DFT results

* the reaction CH3C(C)CH2* → CH3C(C)CH* + H* on Si-terminated Mo5Si3(110): optB88-vdW//rev-vdW-DF2 (remark: not checked against measurements) energy of reaction with all species adsorbed separately 0.16 eV
* scission of surface-bound W(CO)4 into surface-bound W(CO)3 and CO on W(110): RPBE//rev-vdW-DF2 (remark: this method puts whole depositions too far uphill; a ligand is bound by another atom than usual) energy of reaction with all species adsorbed separately -0.21 eV
* decomposition of surface-bound C2H5 to surface-bound C2H4 and hydrogen adatom on Ir(100): rev-vdW-DF2 (remark: not checked against measurements) energy of reaction with all species adsorbed separately -0.59 eV
* reaction Mo(CH3C(O)CC(CH3)O)(acac)* → Mo(acac)* + CH3C(O)CC(CH3)O* on Mo(110) precovered with 11.4 O per nm², 1.75 nm² cell, acac: acetylacetonate: optB88-vdW//rev-vdW-DF2 (remark: this method puts whole depositions too far uphill; the layer rearranges into a higher form than its reference, and a lower one may exist; an adsorbed state may be short-lived; the layer has a lower arrangement that the search missed) energy of reaction with all species adsorbed separately -1.54 eV